First-principles data

Task: estimate the r2SCAN0 result for trigonal calcium perrhenate (CaRe2O8) [P-3].
Answer: formation energy -2.1 eV/atom

Task: estimate the DFT-r2SCAN result for ZrTiN [Pmmn].
Answer: formation energy -1.3 eV/atom

Task: estimate the DFT-r2SCAN result for Cu4Mg2HfTiO8 [C2/c].
Answer: formation energy -2.2 eV/atom

Task: estimate the DFT-r2SCAN result for W3Si2O13 [R-3].
Answer: formation energy -2.5 eV/atom

Task: estimate the DFT-r2SCAN result for Y6BeI12 [P-1].
Answer: formation energy -1.3 eV/atom

Q: What does DFT-r2SCAN give for BaMgPt2O6 [Pnma]?
A: The formation energy is -1.6 eV/atom.

Task: estimate the DFT-r2SCAN result for rhombohedral Al3VO7 [R3m].
Answer: formation energy -3.0 eV/atom

Q: What does r2SCAN+U give for Cs3MnO3 [P-1]?
A: The formation energy is -1.6 eV/atom.

Task: estimate the DFT-r2SCAN result for monoclinic La4TiNb3VO15 [C2/m].
Answer: formation energy -3.2 eV/atom

Q: What does DFT-r2SCAN give for tetragonal Y2Cu3Al5 [P4mm]?
A: The formation energy is -0.5 eV/atom.

Q: What does r2SCAN+U give for cubic Rb14Cu12O13 [Pm-3m]?
A: The formation energy is -1.1 eV/atom.

Task: estimate the r2SCAN0 result for orthorhombic caesium aluminate (CsAlO2) [Cmce].
Answer: formation energy -2.8 eV/atom

Q: What does r2SCAN+rVV10 give for orthorhombic TiSeO4 [Pna21]?
A: The formation energy is -1.8 eV/atom.

Q: What does r2SCAN+D4 give for trigonal TeS [P3221]?
A: The formation energy is 0.1 eV/atom.

Task: estimate the rev-vdW-DF2 result for tetragonal Tl4OsO5 [I4].
Answer: formation energy -0.8 eV/atom

Q: What does r2SCAN+rVV10 give for orthorhombic gallium sesquitelluride (Ga2Te3) [Imm2]?
A: The formation energy is -0.4 eV/atom.
Experimentally, Ga2Te3 (α, F-43m) has a formation enthalpy of -239 kJ/mol.

Task: estimate the DFT-r2SCAN result for tetragonal Li2HgGeTe4 [I-42m].
Answer: formation energy -0.5 eV/atom

Q: What does DFT-r2SCAN give for hexagonal ReIrB [P63mc]?
A: The formation energy is -0.2 eV/atom.

Q: What does r2SCAN+U give for monoclinic tristrontium tungstate (Sr3WO6) [C2/c]?
A: The formation energy is -3.0 eV/atom.

Task: estimate the r2SCAN+rVV10 result for orthorhombic ordered Mg0.5Cd0.5Sb [P212121].
Answer: formation energy -0.2 eV/atom

Q: What does DFT-r2SCAN give for tetragonal Ba2Gd2O5 [P4mm]?
A: The formation energy is -3.2 eV/atom.

Task: estimate the r2SCAN+rVV10 result for monoclinic Cs5RbIn2Bi2As2 [Cm].
Answer: formation energy -0.6 eV/atom

Q: What does DFT-HSE06 give for rhombohedral ZnSb2Te [R3m]?
A: The formation energy is -0.2 eV/atom.

Task: estimate the DFT-r2SCAN result for Ca2MgAl3Si3P [Pm].
Answer: formation energy -0.5 eV/atom